Calculated properties

Within r²SCAN+D3(BJ), Bi4Se4IBr2Cl in Cm is found to have a V/N of 33 A^3/atom. NaLaHf2O6 in R3 was studied in DFT (PBEsol), where its volumetric mass density equals 7.733 g cm⁻³, its mean nearest-neighbour distance equals 2.120 Å, its cell length a equals 5.700 Å, its cell length c equals 14.07 Å and its average distance from the Hf site to its 6 nearest neighbors equals 2.077 Å. LiScSTe in Cc was studied in DFT (PBEsol), where its me* equals 1.16 m0. AlBN2 in Pmc2_1 (at 4 GPa) was studied in r2SCAN meta-GGA, where its cell length a equals 2.809 Å, its cell parameter along the b axis equals 4.982 Å, its cell length c equals 4.533 Å, its volumetric mass density equals 3.444 g cm⁻³, its mean nearest-neighbour distance equals 1.651 Å and its shortest Al–X distance (X in the first shell) equals 1.827 Å. Rb2LiIrBr6 in P-3m1 (-1.2% biaxial strain in the (11-20) plane) was studied in r2SCAN meta-GGA, where its static dielectric constant κ equals 8. Within DFT (PBEsol), K3H3BrCl2I3 in P1 is found to have a formation energy of -1.1 eV atom⁻¹. BaGa3Cd in I4mm was studied in DFT (PBEsol), where its theoretical VBM–CBM gap equals 0.0 eV. Ti3Ni3GeSi2 in P-62m (on the lattice of Ti3Pd3GeSi2) was studied in HSE06 hybrid DFT, where its DOS within ~0.2 eV of EF equals 0.370 states/eV per atom. MgZn2SSeTe in P1 was studied in rMS-RPBEl (remark: doubtful), where its hole effective mass (harmonic mean over directions) equals 0.595 m0. Within r2SCAN meta-GGA, CaSnWO6 in P312 (remark: without LO-TO splitting) is found to have a highest optical phonon frequency at Γ of 782 1/cm. BaCu2BP in I4mm (on the lattice of BaIr2BP) was studied in r2SCAN meta-GGA, where its out-of-plane (c-axis) ρλ product equals 38.36 10⁻¹⁶ Ω m². Within r2SCAN meta-GGA, Rb4Ta3NbO12 in Im-3m (on the lattice of K4Ta3NbO12) is found to have a lowest ω_opt(Γ) (< 0 if imaginary) of -104.3 1/cm, a mean electronic dielectric constant ε∞ of 5.304, a directionally averaged long-wavelength refractive index of 2.303 and a birefringence (ne − no) of 0.000. Within MACE-MPA-0 (machine-learned potential), Y2NO in R-3m is found to have a formation energy of -2.4 eV atom⁻¹. Within DFT (PBEsol), LaPd2Al3 in P6/mmm is found to have a DOS within ~0.2 eV of EF of 0.476 states/eV per atom, a Voigt–Reuss–Hill shear modulus of 57.81 GPa, a Hill Young's modulus EH of 148.6 GPa, a C11 of 180.5 GPa, a C12 of 68.29 GPa and a C13 of 82.97 GPa. Within r2SCAN meta-GGA, Mg2VTaN4 in P2/m (on the lattice of Mg2TiTaN4) is found to have a magnetization M of 0.2 μ_B/atom. Within r2SCAN meta-GGA, CoCuPt8 in Cmmm is found to have a volumetric mass density of 19.14 g cm⁻³, a mean nearest-neighbour distance of 2.682 Å, a cell length a of 3.896 Å, a cell parameter along the b axis of 19.23 Å, a cell length c of 3.897 Å and a Co–neighbour distance averaged over the 12 closest atoms of 2.675 Å. Within r2SCAN meta-GGA, LiBTiO4 in I-4 is found to have a theoretical minimum direct band gap of 4.503 eV. Within DFT (PBEsol), BeMn3S4 in Cm is found to have a shear sound speed (polycrystalline) of 2.396 km s⁻¹ and a Debye temperature ΘD from the average sound velocity of 307.4 K. CoPd3 in P4/mmm (+2% biaxial strain in the (001) plane) was studied in DFT (PBEsol) (remark: doubtful), where its strain energy equals 6.327 meV/atom. Mo2C in P-3m1 (on the lattice of Ta2C) was studied in r2SCAN meta-GGA, where its DOS within ~0.2 eV of EF equals 0.590 states/eV per atom, its avg. Fermi velocity vF equals 5.494 10⁵ m/s, its directionally averaged bare plasma frequency equals 6.055 eV, its ħω_p,ab equals 5.667 eV, its Drude ħω_p (c-axis component) equals 6.763 eV and its orientation-averaged ρλ product equals 8.129 10⁻¹⁶ Ω m². In2CO in R-3m was studied in MACE-MPA-0 (machine-learned potential), where its bulk modulus equals 115 GPa. Within HSE06 hybrid DFT, VCu3 in Pm-3m is found to have a bulk modulus of 113 GPa. Ti2SiMoC4 in P3m1 was studied in DFT (PBEsol), where its C33 equals 341.3 GPa, its C44 equals 33.63 GPa, its Poisson's ratio (Hill) equals 0.367, its aggregate compressional wave velocity VP equals 7.728 km s⁻¹, its shear sound speed (polycrystalline) equals 3.543 km s⁻¹ and its Debye temperature ΘD from the average sound velocity equals 517.6 K. Within TM, Ta2NbRu6Pt3 in C2/m (at 8 GPa) is found to have a theoretical VBM–CBM gap of 0.0 eV.